UHfN2 (R-3m) was studied in HSE, where its average volume per atom equals 13.0 Å³/atom. Within r²SCAN, ZnSrAs2 (Pnma, orthorhombic) is found to have an average volume per atom of 23.1 Å³/atom. Within r²SCAN+U, Mn2O4H (C2/m, monoclinic) is found to have a formation energy per atom of -1.75 eV atom⁻¹. TaTlCl6 (R-3, rhombohedral) was studied in GGA-PBE, where its average volume per atom equals 33.4 Å³/atom. Within r²SCAN, Fe4ZrMg (F-43m, cubic) is found to have a mass per unit volume of 6.49 g cm⁻³, a signed distance to the hull of all other phases (positive above) of 71 meV per atom, a cohesive energy per atom of 4.38 eV atom⁻¹ and a density of states at the Fermi energy of 1.10 per eV per atom. silver metaborate (I-42d, tetragonal) was studied in r²SCAN+rVV10, where its average volume per atom equals 9.1 Å³/atom. Within r²SCAN+U, MnTl2O4 (Fd-3m, cubic) is found to have a largest atom-resolved magnetic moment of 4.10 μ_B, a magnetisation μ0M of 0.00 T, a magnitude of the spin polarisation of the Fermi-level density of states of 0.0 % and an energy advantage of parallel spin alignment over the best alternative arrangement of -22.2 meV per magnetic atom. Within r²SCAN+rVV10, K2(HF)3(HF2)F·H2O (C2/m, monoclinic) is found to have a total magnetic moment per atom of 0.00 μB per atom. OsLaNaN4 (P2_1, monoclinic) was studied in r²SCAN, where its formation energy per atom equals -0.50 eV atom⁻¹. Ga2NiCo (Fm-3m, cubic) was studied in r²SCAN, where its mass per unit volume equals 8.94 g cm⁻³, its signed distance to the hull of all other phases (positive above) equals 33 meV per atom, its cohesive energy per atom equals 4.05 eV atom⁻¹ and its density of states at the Fermi energy equals 0.23 per eV per atom. OsThBr (P4/nmm, tetragonal) was studied in r²SCAN+rVV10, where its total magnetic moment per atom equals 0.00 μB per atom. Nb3Ti2 (I4/mmm, tetragonal) was studied in GGA-PBE, where its mass per unit volume equals 7.05 g cm⁻³, its signed distance to the hull of all other phases (positive above) equals 62 meV per atom, its cohesive energy per atom equals 6.24 eV atom⁻¹ and its density of states at the Fermi energy equals 2.04 per eV per atom.